The reaction Ge-Ge + CH3OH → Ge-OCH3 + H-Ge of one molecule with one Ge-Ge bond in amorphous GeSe (at one 2.52 Å bond picked for a low transition state and for a low product, with the attacked Ge bonded to 3 Se and 1 Ge, and the leaving Ge to 2 Se and 2 Ge at angles of 96°, 102° and 140° to the bond, in the product) was studied in r2SCAN+rVV10 (remark: a learned potential made the glass), where its interatomic distance between the attacked and leaving germanium atoms equals 3.97 Å, its distance between the attacked Ge and the O of the molecule equals 1.80 Å, its internuclear distance r from the transferred H to the O of the attacking molecule equals 2.50 Å and its Ge(leaving)–H(transferred) distance equals 1.54 Å.